amorphous In-Zn oxide (In:Zn = 1:2), O atom (neighbours Zn at 1.97 Å (which has 4 O), Zn at 2.07 Å (5 O), In at 2.08 Å (5 O), In at 2.29 Å (5 O); 2.93 Å from the defect) at an O vacancy (charge 0; the missing O was bonded to 1 In and 3 Zn; nearest metals Zn at 1.7 Å, Zn at 1.8 Å, In at 2.2 Å, Zn at 2.7 Å and In at 3.0 Å) / r²SCAN with a full core hole (remark: such values missed their lab check; a learned potential made the glass; it may ionize in a larger cell; includes a lasting rearrangement of the glass) / O K-edge onset energy relative to that of the same atom in the defect-free cell -0.19 eV / O K-edge XANES centroid shift (same atom, with defect minus without) 0.14 eV